Calculated properties

r2SCAN+rVV10 run on BiI₂Sb₂ [No. 12] finished: formation energy = -0.23 eV per atom
HSE06 run on Cs2CrF5 [P4/mmm] finished: formation energy = -3.04 eV per atom